DFT results

saddle point for O migration into the Pt(111) surface, O adlayer at 14.8 atoms nm⁻², 7 per cell, its weakest-bound atom between the most stable site no deeper than 2.15 Å and the most stable site 2.15–4.3 Å deep, other adatoms left on the surface; rev-vdW-DF2 (remark: the saddle leads to a state with a displaced host atom); h_O above the clean-surface top atomic plane: -3.15 Å; nearest-neighbor O–Pt distance: 2.02 Å; minimum separation between this O and the remaining O adatoms: 4.81 Å; Bader charge on O: -0.72 e